Compound, Symmetry, Case, Theory, Result
Al3NiTi2, R-3m, cell parameters taken from Hf2NiAl3, TM, net magnetic moment 0.0 μB per atom
GeClF3, Cmc2_1, at 3 GPa, rVV10, mean electron effective mass 0.55 electron masses
Ti5HfC4, P3m1, at 4 GPa, r²SCAN+SOC, volume 12 Å³ per atom
CsCl-type RuNb, -, -, PBEsol+DMFT, largest lasting moment of a d shell in the paramagnet 0.246 μB; largest instantaneous moment of a d shell 1.730 μB; mass enhancement of the quasiparticles 1.238